First-principles data

Compound  Symmetry  Method  Remark  Theoretical gap between occupied and unoccupied bands at the sampled k-points (may overestimate the band gap, reported as 0 below 0.1 eV) [eV]
LiCoGe2O6  C2/c, #15  PBE+U  -  1.38
CsNi2P6O18  C2/m, #12  r²SCAN  -  0.00
Li4Cr3ZnO8  R-3m  r²SCAN  -  0.00
PrCrSe3  Pnma, #62  PBE  4f levels left out  0.15
MnCu2V2O8  P-1, #2  PBE+U  -  0.48
WCrFe4  P-3m1  PBE  -  0.00
SrV3O8  P21/m, #11  r²SCAN  -  0.98
Ba2RuCoO6  P3m1, #156  r²SCAN  -  0.00